Calculations on a Ga atom (bonded to 4 O; 3.48 Å from the defect) at an O vacancy (charge 0; the missing O was bonded to 3 Ga; nearest metals Ga at 1.6 Å, Ga at 1.7 Å, Ga at 1.8 Å, Ga at 3.2 Å and Ga at 3.4 Å) in glassy Ga2O3 with HSE06 on r2SCAN geometries (remark: such values missed their lab check; a learned potential made the glass) yield a nuclear quadrupole coupling constant C_Q of ⁷¹Ga of -14.4 MHz.

Calculations on a Ga atom (bonded to 4 O; 3.85 Å from the defect) (the higher in coupling of 2 such) at an O vacancy (charge +2; the missing O was bonded to 1 Ga and 3 Zn; nearest metals Ga at 2.1 Å, Zn at 2.7 Å, Zn at 2.8 Å, Zn at 2.9 Å and Ga at 3.2 Å) in amorphous Ga-Zn mixed oxide with a molar Ga-to-Zn ratio of 1:1 with r2SCAN (remark: such values missed their lab check; a learned potential made the glass; includes a lasting rearrangement of the glass) yield a nuclear quadrupole coupling constant C_Q of ⁷¹Ga of 18.1 MHz and an electric field gradient asymmetry parameter of 0.51.

With LAK on r2SCAN geometries, we obtain for a Ga atom (bonded to 4 O; to 5 O without the defect; 3.91 Å from the defect) at an O vacancy holding one H (charge -1; as H on metal; the missing O was bonded to 3 Ga; nearest metals Ga at 1.8 Å, Ga at 1.8 Å, Ga at 1.9 Å, Zn at 3.6 Å and Ga at 3.6 Å) in amorphous Ga-Zn mixed oxide with a molar Ga-to-Zn ratio of 5:1 (remark: such values missed their lab check; a learned potential made the glass; metals trap two of the electrons) a nuclear quadrupole coupling constant C_Q of ⁷¹Ga of -22.5 MHz.

Calculations on a Ga atom (bonded to 4 O; 3.42 Å from the defect) at an O vacancy with one H 2.8 Å away (charge -1; as H on metal; the missing O was bonded to 2 Ga and 1 Zn; the metals nearest to the vacant site are Ga at 1.5 Å, Ga at 1.5 Å, Zn at 2.6 Å, Ga at 3.5 Å and Zn at 3.5 Å) in amorphous Ga-Zn mixed oxide with a molar Ga-to-Zn ratio of 2:1 with r2SCAN (remark: such values missed their lab check; a learned potential made the glass; metals trap two of the electrons) yield a nuclear quadrupole coupling constant C_Q of ⁷¹Ga of -21.1 MHz and an electric field gradient asymmetry parameter of 0.62.